Q: What does r2SCAN with a full core hole give for an O atom (of a hydroxyl; neighbours Zn at 2.06 Å (which has 4 O), In at 2.23 Å (6 O), In at 2.28 Å (5 O); H at 0.982 Å; 0.98 Å from the defect) at interstitial H (charge +1; as a hydroxyl; nearest metals In at 2.4 Å, Zn at 2.5 Å, In at 2.6 Å, Zn at 2.9 Å and In at 3.2 Å) in indium zinc oxide (amorphous, 5 In per 1 Zn) (broadened by 1 eV, energy scale aligned to the experimental peak of ZnO) (remark: such values missed their lab check; a learned potential made the glass)?
A: The onset of the O K-edge absorption (where the cross-section reaches 0.25 Mb) is 533.34 eV, the centroid of the O K-edge absorption (over 528 to 548 eV) is 539.37 eV, the peak energy of the O K-edge absorption (1st of 2 peaks) is 536.1 eV and the peak energy of the O K-edge absorption (2nd of 2 peaks) is 545.7 eV.

Task: estimate the PBEsol ΔSCF on HSE06 geometries result for an In atom (bonded to 5 O at 1.98 to 2.42 Å; 4.8 Å from the defect's centre; 0.6 Å into the amorphous SiO2 from the interface) at an O vacancy with added S (charge +6; 2.8 Å into the amorphous InGaZnO4 from the interface) in a stack of amorphous SiO₂ on an amorphous InGaZnO₄ substrate (remark: atoms' shifts narrowly missed their lab check; one small model of the interface; includes a wider rearrangement of the stack; an unsure alignment; atoms move off their sites; the passivant doesn't stay bonded at the defect; includes this model's interface dipole).
Answer: core-level In 3d binding-energy shift (relative to the mean line inside the amorphous InGaZnO4 without the defect) 1.19 eV, initial-state part of the In 3d shift (relative to the mean line inside the amorphous InGaZnO4 without the defect) 0.89 eV and final-state (screening) part of the In 3d shift (relative to the mean line inside the amorphous InGaZnO4 without the defect) 0.30 eV

Task: estimate the DFT (r2SCAN) result for diffusion of the interstitial C along the coincidence interface of Al3Sc(111) with Ta-terminated WC-type TaN(0001) (near-coincidence 1:4 cell, rotated through 0°, TaN layer under -1.6% and -1.6% in-plane strain) (remark: this method missed its lab check; an idealized interface).
Answer: segregation energy from the same defect in bulk Al3Sc (negative if bound) -0.63 eV

Q: What does DD-PBE0 on HSE06 geometries give for Fe on B's site in BN (F-43m) (charge 0, spin 5/2, about Td symmetry, nucleus: B with 4 N at 1.54 to 1.57 Å, 5.13 Å from the atom with the most spin, mean of 12 alike)?
A: The isotropic ¹¹B hyperfine coupling a is 0.18 MHz, the axial ¹¹B hyperfine coupling b (A∥ = a + 2b) is 0.18 MHz, the quadrupole coupling eQVzz/h of ¹¹B is 0.12 MHz and the net spin on the atom (in its Voronoi cell) is 0.002 electrons.

Q: What does LAK on r2SCAN geometries give for an In atom (bonded to 6 O; 3.77 Å from the defect) at an O vacancy (charge +2; the missing O was bonded to 1 In, 1 Ga and 1 Zn; nearest metals Zn at 1.8 Å, Ga at 2.0 Å, In at 2.6 Å, In at 3.3 Å and In at 3.4 Å) in amorphous indium gallium zinc oxide with an atomic ratio of In:Ga:Zn = 3:1:2 (remark: such values missed their lab check, which had only other elements; a learned potential made the glass; the structure isn't a minimum in HSE06)?
A: The quadrupole coupling C_Q of ¹¹⁵In is 217 MHz.

Q: What does CCSD(T)//ωB97X-D3(BJ) give for the gas-phase dissociative electron attachment e⁻ + La(NMe2)2(OH) → La(NMe2)(OH) + NMe2⁻ (remark: not checked against measurements)?
A: The thermochemical threshold energy at 0 K is 2.86 eV.

Q: What does DFT (r2SCAN) give for decohesion at a (111) layer of palladium atoms substituting for rhodium in Rh (Fm3̄m) (1 Pd per 4 primitive in-plane unit cells (planar density 4.0 × 10¹⁴ cm⁻²), electrically neutral cell, fracture plane between layers initially 2.19 Å apart) (remark: r2SCAN probably overstates the clean faces' magnetism)?
A: The largest atomic magnetic moment (at a rigid opening of 1.4 Å) is 0.56 μB, the largest atomic magnetic moment (at a rigid opening of 2.2 Å) is 0.66 μB and the largest atomic magnetic moment (rigidly separated, far apart) is 0.65 μB.

Q: What does HSE06 ΔSCF on r2SCAN geometries give for an O atom (neighbours In at 2.08 Å (which has 5 O), In at 2.09 Å (5 O), Zn at 2.13 Å (3 O), In at 2.45 Å (6 O); 3.12 Å from the defect) at an O vacancy holding two H (charge 0; as two H on metals; the missing O was bonded to 2 In and 2 Zn; nearest metals In at 2.1 Å, Zn at 2.3 Å, In at 2.4 Å, Zn at 2.6 Å and Zn at 3.7 Å) in amorphous indium gallium zinc oxide with an atomic ratio of In:Ga:Zn = 5:1:3 (remark: not checked against measurements; a learned potential made the glass)?
A: The core-level O 1s binding-energy shift (relative to its element's mean in the defect-free film) is 0.27 eV.

Q: What does RPBE on r2SCAN geometries give for the recoil ejection of H2O from the surface of hydroxylated monoclinic HfO2(-111), with 2.3 terminal OH, 2.3 bridging OH and 2.3 H2O per nm² (H₂O with 1 O-Hf bond to the surface given a translational kick straight out along the normal, its O starting 0.25 Å under the highest atom, in a 1.31 nm² cell at 0 K) (remark: not checked against measurements)?
A: The frozen-atom removal energy (to take neutral H2O far away with every atom frozen) is 1.03 eV.

Task: estimate the DFT (r2SCAN) result for an O atom (bonded to 3 In; 3.71 Å from the defect) at interstitial H (charge -1; as H on metal; nearest metals Zn at 1.7 Å, In at 1.8 Å, Ga at 2.8 Å, In at 3.3 Å and In at 3.4 Å) in amorphous indium gallium zinc oxide with an atomic ratio of In:Ga:Zn = 4:1:1 (remark: not checked against measurements; a learned potential made the glass; usually not the lowest form at this charge; without the cell's charged background, about 0.2 eV higher per unit of positive charge; with the core hole its sign may differ).
Answer: initial-state O 1s binding-energy shift (relative to its element's mean in the defect-free film) -0.37 eV and initial-state O 1s binding-energy shift (relative to the same atom without the defect) -0.09 eV

Q: What does DFT (r2SCAN) give for 4H-SiC (P63mc) doped with 3.8×10²⁰ cm⁻³ Te (0.781% of the C sublattice) (neutral dopants in a periodic cell, on a hexagonal site adjacent to 4 Si, pure-host r2SCAN lattice, site symmetry m, spin-orbit coupling excluded) (remark: not checked against measurements; another form is close in energy, and other methods may prefer it)?
A: The calculated mean energy of the second-lowest impurity band in the gap (above the valence band edge) is 2.03 eV, the calculated bottom of the second-lowest impurity band in the gap (above the valence band edge) is 1.78 eV, the calculated top of the second-lowest impurity band in the gap (above the valence band edge) is 2.16 eV, the filling of the second-lowest impurity band in the gap is 100 %, the share on Te of the second-lowest impurity band in the gap is 5 % and the share on Te's neighbors of the second-lowest impurity band in the gap is 24 %.

Task: estimate the RPBE on r2SCAN geometries result for an Ge atom occupying an Ta site in amorphous Ni₅₀Ta₅₀ (averaged over sites) (remark: the same calculation in r2SCAN missed its lab check; a learned potential made the glass; only 2 sites gave a value; sites were chosen for an easy hop of the host's atom).
Answer: activation energy of the vacancy hop relative to Ta's own (barrier difference less binding) 0.07 eV

Task: estimate the r2SCAN+rVV10 result for an S vacancy near the interface of amorphous SiO2 on monolayer MoS2 (1.5 Å into the monolayer MoS2 from interface 2, total charge +1, reaction: H in the S vacancy → the vacancy + H on a nearby anion) (remark: one path at one site in one model; may include a change elsewhere in the stack; only H's modes are counted; not checked against measurements).
Answer: zero-point correction to the forward barrier (with hydrogen) 0.017 eV, zero-point correction to the forward barrier (with deuterium) 0.012 eV, zero-point correction to the reverse barrier (with hydrogen) -0.108 eV, zero-point correction to the reverse barrier (with deuterium) -0.076 eV, zero-point correction to the reaction energy (with hydrogen) 0.125 eV and zero-point correction to the reaction energy (with deuterium) 0.088 eV

Q: What does r2SCAN+rVV10 give for a gain peak (mostly the Si-O stretch of O bonded to Hf and Si) in the infrared difference spectrum (after less before, reacting groups only, field normal to the surface, 20 cm-1 line width) of the step O-H* + Hf(MeCp)2Me(OMe) → O-Hf(MeCp)Me(OMe)* + MeCpH on (101)-oriented alpha-cristobalite SiO₂ with 4.9 Q3 Si-OH surface sites per nm² (simulation cell of 1.6 nm²) (remark: such values missed their lab check in r2SCAN+rVV10; the product may have lower forms)?
A: The harmonic wavenumber is 1067 cm-1.

Q: What does HSE06 ΔSCF on r2SCAN geometries give for a Ga atom (neighbours O at 1.85, 1.90, 2.04, 2.30 and 2.32 Å; H at 1.62 Å; nearest metal In at 2.96 Å; 1.62 Å from the defect) at interstitial H (charge -1; as H on metal; nearest metals Ga at 1.6 Å, In at 2.1 Å, Ga at 2.8 Å, Ga at 2.8 Å and Ga at 2.8 Å) in indium gallium oxide (amorphous, 1 In per 2 Ga) (remark: not checked against measurements; a learned potential made the glass; usually not the lowest form at this charge; without the cell's charged background, about 0.2 eV higher per unit of positive charge)?
A: The core-level Ga 2p binding-energy shift (relative to its element's mean in the defect-free film) is -0.22 eV.

Q: What does r2SCAN ΔSCF give for a Si atom (bonded to 3 O at 1.61 to 1.67 Å and 1 Si at 2.51 Å; 1.2 Å from the defect's centre; 3.5 Å into the amorphous SiO2 from the electrode's outer plane) at an O vacancy (3.8 Å into the amorphous SiO2 from the electrode's outer plane) in a stack of sandwich of non-crystalline SiO₂ between ruthenium (0001) slabs enriched in oxygen by 1.1 atoms per nm² (remark: atoms' shifts narrowly missed their lab check; one small model of the interface; the oxide's binding energies are probably too high)?
A: The core-level Si 2p binding energy (from the Fermi level, calibrated to one measured line) is 102.00 eV.

Q: What does DFT (r2SCAN) give for an O atom (bonded to 2 Ga and 1 Zn; 3.93 Å from the defect) at interstitial H (charge +1; as a hydroxyl; nearest metals Ga at 2.2 Å, Zn at 2.4 Å, Ga at 2.7 Å, In at 2.8 Å and In at 2.9 Å) in amorphous indium gallium zinc oxide with an atomic ratio of In:Ga:Zn = 1:4:1 (remark: such values missed their lab check; a learned potential made the glass)?
A: The quadrupole coupling C_Q of ¹⁷O is 5.05 MHz and the field-gradient asymmetry η is 0.22.

Task: estimate the harmonic transition-state theory on optB88-vdW//rev-vdW-DF2 result for the step 1,5-COD* → cyclo[CCH₂CH₂CHCHCH₂CH₂CH]* + H* at Ir(100) (cod: 1,5-cyclooctadiene) (remark: the same calculation in rev-vdW-DF2 missed its lab check on barriers).
Answer: log10 of the forward rate constant in s⁻¹ (200 °C) 8.5, log10 of the forward rate constant in s⁻¹ (300 °C) 9.3, log10 of the forward rate constant in s⁻¹ (400 °C) 9.9, log10 of the backward rate constant in s⁻¹ (300 °C, per site at unit coverages) 7.2 and log10 of the reaction probability per collision from the gas (300 °C) 0.0

Q: What does RPBE on r2SCAN geometries give for Cd on Ti's site in TiSi2 (Fddd) (remark: not checked against measurements)?
A: The solution energy (against bulk Cd and bulk Ti) is 4.01 eV.

Q: What does ωB97M-V/SMD//B3LYP-D4 with no outer waters give for aqueous [Ti(C2O4)3]²⁻ (distorted octahedral, singlet, ligand bound by 6 carboxyl O; ligand, in any protonation state: oxalate)?
A: The intrinsic atomic orbital charge on Ti is 1.56 e and the mean intrinsic atomic orbital charge per oxalate ligand is -1.19 e.

Task: estimate the harmonic transition-state theory on RPBE//rev-vdW-DF2 result for the reaction HfH(Cp)* → HfH* + (Cp)* on Hf/N-terminated HfN(100).
Answer: log10 of the forward rate constant in s⁻¹ (200 °C) -9.2, log10 of the forward rate constant in s⁻¹ (300 °C) -5.3, log10 of the forward rate constant in s⁻¹ (400 °C) -2.5 and log10 of the backward rate constant in s⁻¹ (300 °C, per site at unit coverages) 7.0

Task: estimate the DFT (r2SCAN) result for an O atom (bonded to 4 In; 3.56 Å from the defect) at an O vacancy (charge +2; the missing O was bonded to 3 In and 1 Ga; nearest metals In at 2.1 Å, In at 2.2 Å, In at 2.6 Å, Ga at 2.6 Å and In at 3.6 Å) in amorphous In-Ga oxide (In:Ga = 3:1) (remark: not checked against measurements; a learned potential made the glass; without the cell's charged background, about 0.2 eV higher per unit of positive charge; with the core hole its sign may differ).
Answer: initial-state O 1s binding-energy shift (relative to its element's mean in the defect-free film) -0.03 eV and initial-state O 1s binding-energy shift (relative to the same atom without the defect) 0.16 eV

Q: What does DD-PBE0 on HSE06 geometries give for W on Si's site in diamond cubic Si (Fd-3m) (charge -1, spin 1/2, about D2d symmetry, nucleus: Si with 4 Si at 2.35 to 2.36 Å, 3.88 Å from the atom with the most spin, mean of 8 alike)?
A: The net spin on the atom (in its Voronoi cell) is 0.005 electrons.

Q: What does optB88-vdW//rev-vdW-DF2 give for the HCl* → Cl* + H* step on Si-terminated NiSi₂(111) carrying a preadsorbed silicon density of 10.4 per nm² (A = 1.15 nm²) (remark: not checked against measurements)?
A: The reaction energy (each species adsorbed separately) is -1.66 eV.

Q: What does PBEsol + non-self-consistent spin-orbit coupling on rescaled r2SCAN geometries give for an isolated 1.14 nm thick (110) slab of WSi₂ (I4/mmm) (slab of 5 atomic layers, ordered H adlayer (5.6 atoms/nm²) on the top surface, 300 K, transport along [11̄1̄]) (remark: not checked against measurements)?
A: The ballistic conductance per width (Fermi level shifted by -0.2 eV) is 8.35 G₀/nm, the ballistic conductance per width (Fermi level shifted by -0.1 eV) is 7.69 G₀/nm, the ballistic conductance per width (Fermi level shifted by +0.1 eV) is 5.78 G₀/nm and the ballistic conductance per width (Fermi level shifted by +0.2 eV) is 5.35 G₀/nm.

Task: estimate the HSE06 on r2SCAN geometries result for Y-substituted GaAs (F-43m, 3.12% Y occupancy on the Ga site, 6.9×10²⁰ cm⁻³) (periodic charge-neutral doping, pristine r2SCAN lattice constants, SOC not included) (remark: not checked against measurements).
Answer: energy of the conduction valley at L relative to the band edge (undoped host) 0.411 eV and change on doping in the energy of the conduction valley at L relative to the band edge 0.005 eV

Q: What does r2SCAN-D4//ωB97X-D3(BJ) give for the pre-abstraction complex for Zn(C₂H₅)₂ + O → Zn(CH₃CH)(C₂H₅) + OH (gas phase) (2S+1 = 3) (remark: not checked against measurements)?
A: The enthalpy at 298 K relative to the separated reactants is -155.0 kJ/mol.

Q: What does r2SCAN+rVV10 give for layered hexagonal (held flat) AlN with Zn on 8.33% of the cation sites and Hf on 8.33% of the cation sites (clamped to the wurtzite phase's (0001) plane at -2% biaxial strain, one quasi-random Al40Zn4Hf4N48 cell) (remark: not checked against measurements)?
A: The energy relative to the wurtzite film is 508.0 meV per formula unit.

Q: What does DD-PBE0 on HSE06 geometries give for Sn on Ge's site next to a vacancy of Si in zinc-blende SiGe (F-43m) (an ordered alloy, charge -1, spin 1/2, about Cs symmetry, nucleus: Si with 3 Ge at 2.39 to 2.45 Å and 1 Sn at 2.73 Å, 4.29 Å from the atom with the most spin, mean of 2 alike) (remark: sensitive to the k-mesh)?
A: The net spin on the atom (in its Voronoi cell) is 0.070 electrons.

Q: What does ωB97M-V/SMD//B3LYP-D4 give for the attack of two HF molecules in water that cleaves the Si–O bond of Si(OSiH₃)₃-OSiH₃ (a molecular model of SiO₂) (associative mechanism, 3 additional explicit waters, preformed etchant complex at 1 mol/L) (remark: this method missed its lab check; the change with temperature is unreliable)?
A: The Gibbs energy barrier at 80 °C (largest rise from the reactants or any minimum reached first) is 78.9 kJ/mol and the log10 of the Eyring rate per bond in s⁻¹ (80 °C, 1 mol/L of preassociated etchant) is 1.2.

Task: estimate the PW6B95-D3(BJ)//ωB97X-D3(BJ) result for the gas-phase reaction of RuCl₄ with H₂O giving the oxidative-addition product RuH(OH)Cl₄ (remark: the same calculation in ωB97M-V missed its lab check on activation energies; the saddle lies below the product; a ground state's spin is unsure; spin-contaminated).
Answer: activation enthalpy at 298 K (from separated reactants, triplet path) 248.8 kJ/mol

Q: What does r2SCAN+rVV10 give for one Ar atom in Y₂Si₂O₇ in non-crystalline form (most stable site in a single supercell, center 2.44 Å from the nearest unperturbed host atom, shortest guest–host distance d(Ar–O) = 2.68 Å, static) (remark: a learned potential made the glass)?
A: The harmonic wavenumber of the guest with the glass held still (highest mode) is 220 cm-1, the harmonic wavenumber of the guest with the glass held still (2nd highest mode) is 160 cm-1 and the harmonic wavenumber of the guest with the glass held still (3rd highest mode) is 110 cm-1.